Calculated properties

At the PET-OMat-S (machine-learned potential) level, FeCoB2 (space group Imma) shows a formation energy of -0.36 eV per atom.
At the PBE level, TiRh2CuAl8 (space group Cmmm) shows a formation energy of -0.36 eV per atom.
At the PBEsol level, the zirconium tantalum nitride ZrTaN₂ (space group P4/mmm) shows a formation energy of -1.51 eV per atom.
According to PBEsol, Co3Ag3Sb2 (space group P4mm) has a formation energy of 0.16 eV per atom.
At the PBEsol level, Hf₃Nb₃CN₅ (space group P2/m) shows a formation energy of -1.48 eV per atom.
According to LAK, Ta3VC4 (space group C2/m) (remark: doubtful: it includes the strain energy of another functional's geometry) has a formation energy of -0.62 eV per atom.
According to SevenNet-l3i5 (machine-learned potential), TiSi2O6 (space group C222) has a formation energy of -2.86 eV per atom.
According to PBE, TiNbC2 (space group P4/mmm) has a formation energy of -0.79 eV per atom.
At the PBE level, Fe5Co3 (space group Cmmm) shows a formation energy of -0.03 eV per atom.
According to PBEsol, the yttrium scandium aluminum nitride Y₂ScAlN₄ (space group R3m) (R3m ordered phase, 30% dissimilar pairs) has a formation energy of -1.66 eV per atom.
At the PET-MAD-S 1.6 (machine-learned potential) level, the scandium indium gallium nitride Sc₂InGa₂N₅ (space group Immm) shows a formation energy of -0.90 eV per atom.
According to PBE, the yttrium scandium tantalum oxide Y₂ScTaO₇ (space group Cmmm) has a formation energy of -3.25 eV per atom.